At the GGA-PBEsol level, KNa2Nb3S9 (space group P3m1) (remark: doubtful: it includes the strain energy of another functional's geometry) shows a ΔE_mix vs. R3m KNbS3 and R3m NaNbS3 of 0.174 meV atom⁻¹.
According to GGA-PBEsol, K2NaNb3S9 (space group P3m1) (remark: doubtful: it includes the strain energy of another functional's geometry) has a ΔE_mix vs. R3m KNbS3 and R3m NaNbS3 of -0.017 meV atom⁻¹.